DFT results

B interstitial at a (101) twin boundary in C54-phase TiSi₂, 1.24 solute atoms per nm², with a the shortest axis and c the longest
functional: DFT (r2SCAN)
remark: the solute's site lies off the boundary plane
shortest B-Si distance: 2.00 Å
shortest B-Ti distance: 2.48 Å
Bader charge of the B solute: -2.36 e
expansion normal to the boundary, relative to the clean one: 0.05 Å